Calculated properties

## tetragonal Fe1 Ge2 (No. 136)
PBEsol+SOC results
remark: doubtful: it includes the strain energy of another functional's geometry
energy difference ΔE with respect to the I4/mcm phase: 39.16 meV atom⁻¹

## orthorhombic Co1 Si2 (No. 58)
revTPSS results
remark: doubtful: it includes the strain energy of another functional's geometry
energy difference ΔE with respect to the I4/mcm phase: 208.3 meV atom⁻¹

## rhombohedral ordered In0.5Al0.5Te (No. 160)
RPA@r²SCAN results
energy difference ΔE with respect to the I4/mcm phase: 103.7 meV atom⁻¹

## TlSe-type In0.5Ga0.5Se, initial symmetry I4cm
MACE-MPA-0 (machine-learned potential) results
energy difference ΔE with respect to the I4/mcm phase: -11.62 meV atom⁻¹

## 1T-SnSe2
LDA (VWN) results
remark: doubtful: it includes the strain energy of another functional's geometry
energy difference ΔE with respect to the I4/mcm phase: -105.8 meV atom⁻¹

## hexagonal Sn1 Zr2 (No. 194)
OFR2 results
energy difference ΔE with respect to the I4/mcm phase: -41.04 meV atom⁻¹

## Al2Cu (I41/amd)
EAM (force field) results
energy difference ΔE with respect to the I4/mcm phase: 49.88 meV atom⁻¹